Calculations on the v_Bi^0 defect in Ni6AlBi (#123) (32-atom cell) with PBEsol yield a net spin magnetic moment per cell of 3.99 μB and a max. atomic spin moment m_s of 0.252 μB.